Task: estimate the r2SCAN + spin-orbit coupling result for InNaRb2Sb2 [Ibam].
Answer: valence-band spin splitting 0.00 meV, valence-band spin-splitting coefficient α 0.00 eV Å, spin-orbit-induced spin splitting in the conduction band 0.00 meV and CB spin-splitting coefficient α 0.00 eV Å